Sc₂InN [Cmcm], (001) facet, 6.7-Å-thick slab / DFT-PBEsol / surface formation energy: 1.15 J m⁻²
InAl₃P₂As₂ [R3m], (112̄0) facet, 6.0-Å-thick slab / r2SCAN+SOC (remark: doubtful: it includes the strain energy of another functional's geometry) / surface formation energy: 0.89 J m⁻²
CsIBr₂ (cesium dibromoiodide) [R3̄m], (112̄0) facet, 16.1-Å-thick slab / rev-vdW-DF2 (remark: doubtful: it includes the strain energy of another functional's geometry) / surface formation energy: 0.16 J m⁻²
AgGaTe₂ (silver gallium telluride) [P2₁/c], (100) facet, 7.6-Å-thick slab / DFT-r2SCAN / surface formation energy: 0.10 J m⁻²
Co₄Ga₃Al [P4/mmm], (110) facet, 4.0-Å-thick slab / DFT (LDA) (remark: doubtful: it includes the strain energy of another functional's geometry) / surface formation energy: 2.32 J m⁻²
MoPd₄ [R3̄m], (101̄1) facet, 7.1-Å-thick slab / DFT-PBEsol / surface formation energy: 2.18 J m⁻²
MoP (molybdenum phosphide) [I4₁md], (110) facet, 6.8-Å-thick slab / DFT-PBEsol / surface formation energy: 2.23 J m⁻²
YZrHCl [R3m], (112̄0) facet, 5.3-Å-thick slab / DFT-PBEsol / surface formation energy: 0.89 J m⁻²
Ca₂Cu₄SiGe [P3̄m1], (101̄0) facet, 7.1-Å-thick slab / PBEsol+D3 (remark: doubtful: it includes the strain energy of another functional's geometry) / surface formation energy: 1.64 J m⁻²
Sn5Se5S [C2/m], (100) surface, 12.2 Å film / DFT-HSE06 (remark: doubtful: it includes the strain energy of another functional's geometry) / surface formation energy: 0.41 J m⁻²
LiMgCl₂Br [P2₁/m], (010) facet, 11.3-Å-thick slab / DFT-r2SCAN / surface formation energy: 0.27 J m⁻²
TaV₄Ga₃ [Immm], (010) facet, 10.3-Å-thick slab / PET-OMat-S (machine-learned potential) / surface formation energy: 2.21 J m⁻²